Simulation summary

crystal  space group  functional  result  measured
Ca3 In2 S4  P3̄m1, no. 164  r2SCAN+rVV10  incompressibility 50 GPa  -
lithium tantalate (LiTaO₃)  Pnma, no. 62  HSE06  computed min. direct gap 4.27 eV  LiTaO3 (R3c): smallest direct gap 4.9 eV (298 K)